Calculated properties

When Au1 B4 Cu3 Se8 (space group P-4, tetragonal) is calculated with r²SCAN+rVV10, the minimum optical phonon frequency at q = 0 is 37 cm⁻¹ and the highest zone-centre vibrational frequency including the LO shift is 624 cm⁻¹.
We ran r²SCAN+rVV10 on BiTeCl (space group P21/m) and found that its minimum optical phonon frequency at q = 0 is 36 cm⁻¹ and its highest zone-centre vibrational frequency including the LO shift is 193 cm⁻¹.
We ran r²SCAN+rVV10 on Ag1 Sc1 Se2 (space group R-3m, rhombohedral) and found that its minimum optical phonon frequency at q = 0 is 55 cm⁻¹ and its highest zone-centre vibrational frequency including the LO shift is 286 cm⁻¹.
When Sn1 Te4 Th1 Tl2 (space group C2/m, monoclinic) is calculated with r²SCAN+rVV10, the minimum optical phonon frequency at q = 0 is 37 cm⁻¹ and the phonon ω<sub>max</sub> is 153 cm⁻¹.
When Y2Cl3 (space group C2/m) is calculated with r²SCAN+rVV10, the minimum optical phonon frequency at q = 0 is 88 cm⁻¹ and the highest zone-centre vibrational frequency including the LO shift is 269 cm⁻¹.
We ran r²SCAN+rVV10 on Cd1 Sn1 Te4 Tl2 (space group I-42m, tetragonal) and found that its minimum optical phonon frequency at q = 0 is 25 cm⁻¹ and its phonon ω<sub>max</sub> is 194 cm⁻¹.
We ran r²SCAN+rVV10 on chalcopyrite zinc tin diarsenide and found that its minimum optical phonon frequency at q = 0 is 63 cm⁻¹ and its highest zone-centre vibrational frequency including the LO shift is 252 cm⁻¹.
When ordered KNaSe<sub>1.5</sub>S<sub>1.5</sub> (space group P1, triclinic) is calculated with r²SCAN+rVV10, the minimum optical phonon frequency at q = 0 is 54 cm⁻¹ and the highest zone-centre vibrational frequency including the LO shift is 379 cm⁻¹.